Simulation summary

PBEsol run on As1 B4 Ga2 In2 P7 (P1), P1 configuration, 25% heteroatomic pairs finished: volume = 16.6 Å^3/atom
r2SCAN run on ordered Hf0.5Ti0.5TaO4 (P2/m), under 2.5 GPa finished: longest Hf bond length in the first coordination shell = 2.083 Å, relative volume change = -1.095 %